Simulation summary

| formula | system | theory | remark | desorption energy of the etch product [eV] |
|---|---|---|---|---|
| pristine MgO(100) surface | reaction Mg(OiPr)2* + 2 H* (on O) → Mg vacancy holding 2 H + Mg(OiPr)2(g) at a top Mg atom (originally bonded to 5 O), A = 1.41 nm² per surface cell | rev-vdW-DF2//r2SCAN+rVV10 | not checked against measurements; a state may be metastable | 3.74 |
| fluorinated bixbyite In2O3(111), with 3.4 F per nm² | reaction In(NMe3)* + 3 F* → In vacancy + InF3(NMe3)(g) at a top In atom (originally bonded to 3 O and 3 F), 1.78 nm² cell | RPBE//r2SCAN+rVV10 | not checked against measurements; a state may be metastable | 2.24 |
| fluorinated α-Al2O3(0001), with 10.2 F per nm² | reaction Al(SCH3)3* → Al vacancy + Al(SCH3)3(g) at a top Al atom (originally bonded to 3 F and 3 O), in a rebuilt form of the surface, 1.37 nm² cell | r2SCAN+rVV10 | not checked against measurements; a state may be metastable; the surface has many rebuilt forms, and lower ones may exist | 5.78 |
| HfF4(100) with one added HfF4 unit | reaction Hf(OCH3)2* + 2 F* → HfF2(OCH3)2(g) at the added Hf atom (originally bonded to 6 F), 1.52 nm² cell | ωB97M-V//r2SCAN+rVV10 | not checked against measurements | 2.94 |
| CuBr(110) | reaction Cu(py)* + Br* → Cu vacancy + CuBr(py)(g) (py = pyridine) at a top Cu atom (originally bonded to 3 Br), 1.78 nm² cell | rev-vdW-DF2//r2SCAN+rVV10 | not checked against measurements; the whole slab distorted, so it may not be the real surface | 1.47 |
| LaCl3(10-10) surface | reaction La(CF3COO)2* + Cl* → La vacancy + LaCl(CF3COO)2(g) at a top La atom (originally bonded to 8 Cl), A = 1.96 nm² per surface cell | rev-vdW-DF2//r2SCAN+rVV10 | not checked against measurements | 4.57 |
| fluorine-terminated m-ZrO2(-111) with a F surface density of 18.0 nm⁻² | reaction Zr(hfac)2* + 2 F* → Zr vacancy + ZrF2(hfac)2(g) at a top Zr atom (originally bonded to 6 F; already out on the surface, 6.4 Å from its lattice site), 1.33 nm² cell of a rebuilt version of the surface | ωB97M-V//r2SCAN+rVV10 | not checked against measurements; crowded by its periodic images; the last uptake includes an O atom's return to its site; the surface has many rebuilt forms, and lower ones may exist; the surface is metastable, as it has a lower form | 3.49 |
| LaF3(0001) surface | reaction La(NH2)2* + F* → La vacancy + LaF(NH2)2(g) at a top La atom (originally bonded to 9 F), A = 1.33 nm² per surface cell | ωB97M-V//r2SCAN+rVV10 | not checked against measurements; a state may be metastable | 6.41 |
| MgF2(110) surface | reaction Mg(CH3CN)* + 2 F* → Mg vacancy + MgF2(CH3CN)(g) at a top Mg atom (originally bonded to 5 F), A = 1.58 nm² per surface cell | HSE06-D3(BJ)//r2SCAN+rVV10 | not checked against measurements | 6.10 |
| α-PdCl2 (110) surface | reaction Pd(CF3COO)2* → Pd vacancy + Pd(CF3COO)2(g) at a top Pd atom (originally bonded to 4 Cl), A = 1.55 nm² per surface cell | r2SCAN+rVV10 | not checked against measurements | 3.69 |
| MnCl2(10-14) surface | reaction Mn(NH2)2* → Mn vacancy + Mn(NH2)2(g) at a top Mn atom (originally bonded to 5 Cl), A = 1.58 nm² per surface cell | RPBE//r2SCAN+rVV10 | not checked against measurements | 1.81 |
| NiF2(110) surface | reaction NiH* + F* → Ni vacancy + NiHF(g) at a top Ni atom (originally bonded to 5 F), A = 1.20 nm² per surface cell | r2SCAN+rVV10 | not checked against measurements; a structure isn't fully relaxed | 5.51 |